Simulation summary

DFT-r2SCAN predicts that intermetallic Ag3Au5 (space group Cmmm) has an electrons per atom (filled shells, Ag 4d) of 9.9, a band centre from the Fermi level (filled shells, Ag 4d) of -4.60 eV, an electrons per atom (filled shells, Au 5d) of 9.8 and a band centre from the Fermi level (filled shells, Au 5d) of -4.31 eV.

r2SCAN+rVV10 shifted to the HSE06 gap gives ZnBeTe2 (space group P3m1) a refractive index at long wavelengths of 2.66, an electronic permittivity of 7.05, a refractive index at 589 nm of 2.84, a birefringence at long wavelengths of 0.062, a birefringence at 589 nm of 0.078 and an onset of direct absorption at 1 per μm of 3.00 eV.

DFT-r2SCAN gives ScAgInSn (space group Pmmm) an elastic constant (C44) of 47.6 GPa, an elastic constant (C55) of 32.8 GPa and an elastic constant (C66) of 41.9 GPa.

r2SCAN+U predicts that EuNiO3 (space group Pnma) has a formation energy of -2.15 eV/atom.

DFT-r2SCAN gives the barium iridium silicide BaIr2Si2 (space group Fddd) a formation energy of -0.89 eV/atom.

r2SCAN+U+rVV10 predicts that CrHCl4 (space group C2/c) has a mean electron effective mass of 43.00 m_e.

DFT-r2SCAN gives intermetallic La4RhPt3 (space group Pmm2) a states at the Fermi level per eV per atom of its element (La 5d) of 0.82, a states at the Fermi level per eV per atom of its element (La 4f) of 0.079, a states at the Fermi level per eV per atom of its element (Rh 4d) of 0.20 and a states at the Fermi level per eV per atom of its element (Pt 5d) of 0.11.

DFT-r2SCAN gives Ra2MgUO6 (space group Fm-3m) a nearest neighbours (U–O) of 2.09 Å, a nearest neighbours (Mg–O) of 2.16 Å and a nearest neighbours (Ra–O) of 3.01 Å.

r2SCAN+rVV10 gives C11H10N2O5S (space group P-1) a volume of 9.8 Å³/atom.

DFT-r2SCAN gives intermetallic YScIr (space group P-62m) a mean interband ε2 from 800 to 2500 nm of 22.

DFT-r2SCAN gives the lithium platinum fluoride Li2PtF6 (space group P42/mnm) an electron density of states mass of 13 m_e, an effective density of conduction states at 300 K of 1.2e+21 per cm³, a distance to the next conduction band of 0.00 eV, a hole mass of 10 m_e, a hole density of states mass of 17 m_e and an effective density of valence states at 300 K of 1.7e+21 per cm³.

r2SCAN+rVV10 predicts that S (space group P212121) has a bulk modulus of 10 GPa. Measurements on S (orthorhombic, Fddd) find a bulk modulus of 7.7 GPa.

DFT-r2SCAN predicts that the tantalum niobium carbide Ta2Nb2C3 (space group C2/m) has a formation energy of -0.70 eV/atom.

DFT-r2SCAN gives intermetallic VPt4 (space group I4/m) a bulk modulus of 246 GPa.

r2SCAN+rVV10 predicts that the potassium samarium erbium sulfide K3Sm2ErS6 (space group C2/m) has a distance to the next valence band of 0.00 eV.

r2SCAN+rVV10 predicts that the silver titanium telluride Ag2TiTe3 (space group P21/m) has a volume of 27.0 Å³/atom.